Computed values

We ran LAK on r²SCAN geometries on a Zn atom (bonded to 4 O and 1 H; to 4 O without the defect; 1.69 Å from the defect) at interstitial H (charge -1; as H on metal; nearest metals Zn at 1.6 Å, Zn at 1.7 Å, Ga at 2.7 Å, In at 2.9 Å and In at 3.3 Å) in amorphous InGaZnO4 (cooled at 3 K/ps) (remark: such values missed their lab check; a learned potential made the glass; usually not the lowest form at this charge) and found that its ⁶⁷Zn quadrupolar coupling constant C_Q is 19.9 MHz.